Calculated properties

## amorphous SiO2 with a surface OH density of 4.1 nm⁻², reaction (O)2Zr(NMe2)2* + H2O → (O)2Zr(NMe2)(OH)* + HNMe2 (co-reactant's ligand exchange; following O-H* + Zr(NMe2)4 → O-Zr(NMe2)3* + HNMe2 and then O-H* + O-Zr(NMe2)3* → (O)2Zr(NMe2)2* + HNMe2; the grafted Zr is bonded to two O and one OH of the surface), A_cell = 1.45 nm²
r²SCAN+rVV10 results
remark: one patch of a glass that a learned potential made
final-state Zr–O bond length (new bond): 2.02 Å
final-state H–O bond length (new bond): 0.99 Å